DFT results

GaSb3Se3Te3 in Pm (on the lattice of InSb3Se3Te3) was studied in rVV10, where its lowest zone-centre optic mode frequency (negative when imaginary) equals 33.62 1/cm.